Calculated properties

Q: What does HSE06 hybrid DFT give for Li1 Ru1 Si1 V1 (F-43m, no. 216)?
A: The calculated electronic band gap is 1.0 eV.

Task: estimate the HSE06 hybrid DFT result for O13 P3 W2 (P-1, no. 2).
Answer: calculated electronic band gap 0.9 eV

Q: What does HSE06 hybrid DFT give for Mg7NiO8 (P4/mmm)?
A: The calculated electronic band gap is 5.3 eV.

Task: estimate the r2SCAN meta-GGA result for Al3 Fe2 Mn1 (Pmmm, no. 47).
Answer: calculated electronic band gap 0.0 eV

Task: estimate the HSE06 hybrid DFT result for Bi2(SO4)3 (P21/c).
Answer: calculated electronic band gap 5.6 eV

Q: What does r2SCAN meta-GGA give for Ag1 O6 Te2 (P-31m, no. 162)?
A: The calculated electronic band gap is 0.0 eV.

Task: estimate the HSE06 hybrid DFT result for Cl4 Mg1 Mn1 (R-3m, no. 166).
Answer: calculated electronic band gap 4.6 eV

Q: What does r2SCAN meta-GGA give for B12 Cl12 Cs2 (R-3, no. 148)?
A: The calculated electronic band gap is 3.7 eV.

Q: What does HSE06 hybrid DFT give for CoFeTi4S8 (P-1)?
A: The calculated electronic band gap is 0.3 eV.

Q: What does HSE06 hybrid DFT give for Mg2 P1 Se1 (Cmmm, no. 65)?
A: The calculated electronic band gap is 1.9 eV.

Q: What does r2SCAN+rVV10 give for K3 S3 Sb1 Se1 (R3c, no. 161)?
A: The calculated electronic band gap is 2.4 eV.

Task: estimate the HSE06 hybrid DFT result for Tl2CdNpCl8 (P2/m).
Answer: calculated electronic band gap 2.7 eV

Task: estimate the r2SCAN meta-GGA result for Ac3 Pt4 Si2 (C2/m, no. 12).
Answer: calculated electronic band gap 0.0 eV

Q: What does HSE06 hybrid DFT give for Br1 Cl1 Ra1 (Pnma, no. 62)?
A: The calculated electronic band gap is 5.8 eV.

Q: What does HSE06 hybrid DFT give for C12H11N3O3 (P-1, no. 2)?
A: The calculated electronic band gap is 3.5 eV.

Q: What does HSE06 hybrid DFT give for C10H6N2S3 (P21, no. 4)?
A: The calculated electronic band gap is 2.6 eV.

Task: estimate the HSE06 hybrid DFT result for Cs2 Mg3 S4 (Ibam, no. 72).
Answer: calculated electronic band gap 4.5 eV

Task: estimate the HSE06 hybrid DFT result for Cr1 O6 Ta1 Ti1 (P-31c, no. 163).
Answer: calculated electronic band gap 3.5 eV

Q: What does HSE06 hybrid DFT give for As1 Sc5 Se5 (C2/m, no. 12)?
A: The calculated electronic band gap is 0.0 eV.

Task: estimate the HSE06 hybrid DFT result for Ag2 As2 Cs1 Rb3 (Pm, no. 6).
Answer: calculated electronic band gap 1.7 eV

Q: What does HSE06 hybrid DFT give for Br4 Cl2 Rb2 Se1 (I4/mmm, no. 139)?
A: The calculated electronic band gap is 2.4 eV.

Q: What does HSE06 hybrid DFT give for Ca2 Mg1 O6 Rh1 (P21/c, no. 14)?
A: The calculated electronic band gap is 1.4 eV.

Task: estimate the HSE06 hybrid DFT result for Cu1 F8 In1 Li2 (Cmmm, no. 65).
Answer: calculated electronic band gap 3.6 eV

Task: estimate the HSE06 hybrid DFT result for N4 Pu1 Sr2 U1 (P2/m, no. 10).
Answer: calculated electronic band gap 0.3 eV

Task: estimate the HSE06 hybrid DFT result for O4 Rb3 Rh2 (Cmcm, no. 63).
Answer: calculated electronic band gap 1.6 eV

Task: estimate the HSE06 hybrid DFT result for CsCaBiCl6 (P312).
Answer: calculated electronic band gap 5.1 eV

Q: What does r2SCAN meta-GGA give for Al1 Ga4 Rh5 (P4/mmm, no. 123)?
A: The calculated electronic band gap is 0.0 eV.

Q: What does r2SCAN meta-GGA give for ScHf7 (Immm)?
A: The calculated electronic band gap is 0.0 eV.

Task: estimate the HSE06 hybrid DFT result for Cl4 Cs1 K1 Zn1 (P21/m, no. 11).
Answer: calculated electronic band gap 6.1 eV

Task: estimate the r2SCAN+rVV10 result for NaCuIn2Se4 (I-4).
Answer: calculated electronic band gap 0.6 eV

Task: estimate the HSE06 hybrid DFT result for As1 Sb3 Te6 (P21/m, no. 11).
Answer: calculated electronic band gap 0.4 eV

Q: What does r2SCAN+rVV10 give for Cu1 Ga1 Mn1 Te4 (P4122, no. 91)?
A: The calculated electronic band gap is 0.0 eV.